DFT results

With r2SCAN, we obtain for Ta4NbB6 (Cmmm) a ρ × λ (worst axis) of 15.0 ×10⁻¹⁶ Ω m².

With r2SCAN, we obtain for the La-Rh-Ag compound La₃RhAg (Cmcm) a 11 component of the elastic stiffness tensor in Voigt notation of 70.6 GPa, a 12 component of the elastic stiffness tensor in Voigt notation of 35.9 GPa, a 13 component of the elastic stiffness tensor in Voigt notation of 55.9 GPa, a 22 component of the elastic stiffness tensor in Voigt notation of 43.0 GPa, a 23 component of the elastic stiffness tensor in Voigt notation of 31.7 GPa and a 33 component of the elastic stiffness tensor in Voigt notation of 69.8 GPa.

Calculations on Zr5ZnBi3 (P63/mcm) with r2SCAN yield a calculated SOC-corrected band gap of 0.00 eV.

With r2SCAN, we obtain for Hf3Zr2Sn (Cmmm) a Hf 5d orbital occupancy per atom of 3.0, a normalized first moment of the occupied Hf 5d projected density of states about E_F of -1.55 eV, a Zr 4d orbital occupancy per atom of 3.2, a normalized first moment of the occupied Zr 4d projected density of states about E_F of -1.47 eV, a Sn 5s orbital occupancy per atom of 1.3 and a normalized first moment of the occupied Sn 5s projected density of states about E_F of -8.21 eV.